Computed values

* antifluorite dimagnesium carbide, -1.2% [001] uniaxial strain: PBE0@PBE calculated band gap 1.99 eV
* HfSSe, ultrathin sheet, biaxial strain ε∥ = +0.8%: MACE-MPA-0 (machine-learned potential) minimum optical phonon frequency ω_min at the Γ point (imaginary modes negative) 113.1 cm-1
* PZT 50/50 in #107: PET-OMat-S (machine-learned potential) atomic volume 14.1 Å3/atom
* Ca4Mn2O7 in #64: PBE+U E_f -2.82 eV atom⁻¹
* Cd2SSe in #156, +2.25% (0001) biaxial strain, out-of-plane dimension fixed: HSE06@PBE calculated minimum direct energy gap 1.548 eV
* InVCSn in #156, pressure: 0.5 GPa: GGA-PBE a-axis lattice constant 3.478 Å, cell length c 7.585 Å, theoretical density 6.195 g/cm³, average nearest-neighbour interatomic distance 2.159 Å
* lonsdaleite (carbon) in #194: GW (G₀W₀@PBEsol) calculated minimum direct energy gap 6.643 eV; vs experiment: C (diamond, Fd-3m): smallest direct gap = 7.3 eV
* HfNbO4 in #59: GGA-PBE theoretical density 8.354 g/cm³, average nearest-neighbour interatomic distance 2.050 Å, a-axis lattice constant 3.575 Å, b lattice parameter 3.592 Å, cell length c 10.38 Å, average distance from the Nb site to its 4 nearest neighbors 2.039 Å
* Ge2PBr, ultrathin sheet, biaxial strain ε∥ = -2%: GGA-PBEsol minimum optical phonon frequency ω_min at the Γ point (imaginary modes negative) 44.28 cm-1
* AuCu2Sn3 in #8, +0.75% (001) biaxial strain: MACE-MPA-0 (machine-learned potential) atomic volume 21.1 Å3/atom
* Sn2S3Se in #156, pressure: 2 GPa: optB88-vdW atomic volume 23.2 Å3/atom
* Ca2ZrFeO6 in #225: GGA-PBE (remark: doubtful) atomic volume 12.0 Å3/atom
* Ca3SnI8 in #156, +1% (0001) biaxial strain: LDA electron band mass 0.37 m_0
* HfTiN2 in P4/mmm, +1% biaxial strain in the (001) plane: GGA-PBEsol (remark: without LO-TO splitting) top zone-centre optical mode 585 cm-1
* chromium arsenide in #194: GGA-PBE E_f -0.17 eV atom⁻¹
* InGaAlN3 in #156: GGA-PBE atomic volume 12.8 Å3/atom
* PdNiAg2 in #47, ISPIN = 1: rSCAN calculated band gap 0.00 eV
* 1T-HfS2 in P-3m1: LDA atomic volume 20.6 Å3/atom
* rock-salt tantalum carbide in #225: RPBE density of states within about 0.2 eV of the Fermi energy 0.322 states/eV per atom, ⟨vF⟩ 9.457 10⁵ m/s
* zinc-blende CdS in F-43m: r²SCAN calculated minimum direct energy gap 1.473 eV; vs experiment: band gap = 2.4 eV (sphalerite)
* Li2TaNbO6 in #148: GGA-PBEsol bulk elastic modulus 149 GPa
* Tl2VCS in P-6m2, spins ferromagnetic: SCAN (remark: doubtful) atomic volume 20.4 Å3/atom
* HfTaWN3 in #44: GGA-PBE density of states within about 0.2 eV of the Fermi energy 0.365 states/eV per atom
* HfSeTe in #156, -3% [1-100] uniaxial strain: PBE+D3(BJ) density of states within about 0.2 eV of the Fermi energy 0.249 states/eV per atom, ⟨vF⟩ 4.689 10⁵ m/s, strain energy 6.099 meV atom⁻¹, axial stress under uniaxial loading (tensile positive) -2.395 GPa